crystal & symmetry & system & theory & remark & result \\
\hline
CaAuZn$_2$Ge & #107 & - & GGA-PBEsol & - & density of states within about 0.2 eV of the Fermi level 0.333 states/eV per atom; shear modulus (Hill average) 29.57 GPa; Young's modulus (Hill average) 78.89 GPa; elastic constant C11 122.2 GPa; elastic constant C12 35.13 GPa; elastic constant C13 69.50 GPa \\
TaIrAl & #189 & - & LDA & - & density of states within about 0.2 eV of the Fermi level 0.397 states/eV per atom \\
LuCoBN & #129 & - & vdW-DF-cx & - & density of states within about 0.2 eV of the Fermi level 0.245 states/eV per atom \\
V$_2$MoCr & #225 & [110] axis strained uniaxially by +0.75% & HISS & - & density of states within about 0.2 eV of the Fermi level 0.646 states/eV per atom; mean Fermi velocity 6.278 10⁵ m/s; energy relative to the unstrained cell 15.11 meV/atom; uniaxial stress, positive in tension -4.849 GPa \\
MnFe$_2$Ni & #139 & (001) in-plane biaxial strain of +2% & GGA-PBEsol & doubtful & density of states within about 0.2 eV of the Fermi level 1.030 states/eV per atom; mean Fermi velocity 2.345 10⁵ m/s; spin polarisation near the Fermi level -35.08 %; largest spin moment on one atom 2.274 μB; energy relative to the unstrained cell 9.235 meV/atom; mean in-plane stress, positive in tension 6.522 GPa \\
AuAs & I4/mmm & on the lattice of AuSb & GGA-PBEsol & - & density of states within about 0.2 eV of the Fermi level 0.540 states/eV per atom; mean Fermi velocity 8.087 10⁵ m/s; Drude plasma energy (mean over directions) 7.067 eV; Drude plasma energy (in the basal plane) 7.917 eV; Drude plasma energy (along c) 4.947 eV; resistivity times mean free path, ρλ (mean over directions) 9.495 10⁻¹⁶ Ω m² \\
Co$_4$Al$_3$Ge & #123 & (001) in-plane biaxial strain of -1% & optB86b-vdW & - & density of states within about 0.2 eV of the Fermi level 0.500 states/eV per atom; spin polarisation near the Fermi level 24.53 %; largest spin moment on one atom 0.532 μB \\
AuPdIn & C2/m & - & AM05 & - & density of states within about 0.2 eV of the Fermi level 0.382 states/eV per atom \\